Simulation summary

Task: estimate the rVV10+SOC result for a two-dimensional structure of InSbSeTe₂ (R3m) (1-layer-thick film) (remark: doubtful).
Answer: E_vac − E_CBM 4.92 eV

Task: estimate the rSCAN result for Cd_Cu in SrCuP (P6₃/mmc) (with 25% cadmium).
Answer: near-Fermi-level density of states (DOS, window half-width ≈ 0.4 eV) 0.230 states/eV per atom